Computed values

Q: What does r2SCAN give for vacancy-assisted calcium migration in divanadium nitride (P-31m, trigonal) (at a V lattice site with a paired V vacancy, rich limits bounded by the pure elements or by spontaneously forming vacancies, no competing compounds included) (remark: this method missed its lab check; diffusion in real samples may be far faster)?
A: The activation energy of diffusion with equilibrium vacancies (V-rich) is 4.87 eV and the activation energy of diffusion with equilibrium vacancies (N-rich) is 3.22 eV.

Q: What does RPBE on r2SCAN geometries give for vacancy-assisted cadmium migration in hafnium carbide (Fm-3m, cubic) (C-site species + V_C pair, chemical-potential range cut off by elemental precipitation or spontaneous vacancies, stability against other compounds not imposed) (remark: the same calculation in r2SCAN missed its lab check; diffusion in real samples may be far faster)?
A: The activation energy of diffusion with equilibrium vacancies (Hf-rich) is 3.42 eV and the activation energy of diffusion with equilibrium vacancies (C-rich) is 4.54 eV.

Task: estimate the RPBE on r2SCAN geometries result for vacancy-assisted iridium migration in cobalt disilicide (Fm-3m, cubic) (Ir_Si + V_Si start, lowest-energy pair with Ir on the Co site, rich limits from the elemental phases or spontaneous vacancy formation, competing phases ignored) (remark: the same calculation in r2SCAN missed its lab check; an upper bound; a lower path may be missing; diffusion in real samples may be far faster).
Answer: activation energy of diffusion with equilibrium vacancies (Co-rich) 2.96 eV and activation energy of diffusion with equilibrium vacancies (Si-rich) 3.58 eV

Task: estimate the RPBE on r2SCAN geometries result for vacancy-assisted palladium migration in vanadium aluminum carbide (P6_3/mmc, hexagonal) (Al-site substitutional–vacancy pair, vacancy also on the Al site) (remark: the same calculation in r2SCAN missed its lab check; diffusion in real samples may be far faster).
Answer: activation energy of diffusion with equilibrium vacancies (against bulk Al) 3.58 eV